Simulation summary

Compound, System, Method, Remark, Result
V_Si plus added H close to the interface between Si₃N₄ and Si(001), 1.2 Å from interface 1 on the Si side, r²SCAN, one site in one model; one charge is only metastable; includes a wider rearrangement of the stack; the same calculation in HSE06 missed its lab check, "E(-1/-2) − EV, with EV of Si 3.54 eV; E(-1/-3) − EV, with EV of Si 2.83 eV"
interstitial Si near the interface of SiO2 on Si(001) (model 3), "4.2 Å inward from interface 1 in amorphous SiO₂, bonded to 4 O at q = +2 and to 3 O + 1 Si at q = 0", HISS, one site in one model; one charge is only metastable; the defect moves or rebonds away from this site; the same calculation in HSE06 missed its lab check, "E(+2/+1) − EV, with EV of Si -0.60 eV"